PbSrHfNbO6 [F-43m]
functional: PBEsol
average volume per atom: 13 Å³ per atom

TaZrP2 [P3m1], under an applied pressure of 6 GPa
functional: PBE
average volume per atom: 20 Å³ per atom